1. Nb2CN (No. 187), neutral carbon on the nitrogen site (C_N), 32-atom cell, from the pure elements: PBEsol+D3(BJ)-ATM defect formation enthalpy ΔHf 1.74 eV
2. Zr5BN4 (No. 87), neutral zirconium vacancy defect (Vac_Zr) (next to 1 B and 5 N), 30-atom cell, from the pure elements: PET-MAD-S 1.6 (machine-learned potential) defect formation enthalpy ΔHf 4.53 eV
3. Pd5AuCu2 (No. 139), neutral nitrogen interstitial (N_i), 32-atom cell, from the pure elements: HSE06 hybrid DFT (remark: doubtful: it includes the strain energy of another functional's geometry) defect formation enthalpy ΔHf 2.17 eV
4. La3CoAl3Sn2 (P31m), neutral La vacancy, 27-atom cell, from the pure elements: HSE06 hybrid DFT (remark: doubtful: it includes the strain energy of another functional's geometry) defect formation enthalpy ΔHf 3.81 eV